Calculated properties

Task: estimate the DFT-r2SCAN result for interstitial Cr in GaAl3P4 in P-43m (an ordered alloy) (remark: a lower state may be missing).
Answer: number of unpaired electrons (q = +2) 4, number of unpaired electrons (q = +1) 5, number of unpaired electrons (q = 0) 4, Cr local moment for q = +2 (PAW sphere) 3.09 μB, Cr local moment for q = +1 (PAW sphere) 3.41 μB and Cr local moment for q = 0 (PAW sphere) 3.22 μB

Q: What does binary-encounter-Bethe (BEB) theory on G0W0 levels//ωB97X-D3(BJ) give for gaseous Zr(NH2)4 (name: tetraamidozirconium) (remark: not checked against measurements)?
A: The Maxwellian EII rate coefficient at kT_e = 2 eV is 7.4e-16 m³/s, the Maxwellian EII rate coefficient at kT_e = 3 eV is 5.1e-15 m³/s, the Maxwellian EII rate coefficient at kT_e = 5 eV is 2.8e-14 m³/s and the Maxwellian EII rate coefficient at kT_e = 10 eV is 1.3e-13 m³/s.